Computed values

WC run on Cu2In (Fd-3m, #227) finished: enthalpy of formation = -0.03 eV per atom; vs experiment: Cu2In (η, P63/mmc): formation enthalpy = -24 kJ/mol
SCAN+rVV10 run on Al4P3As (R-3m, #166) finished: enthalpy of formation = -0.36 eV per atom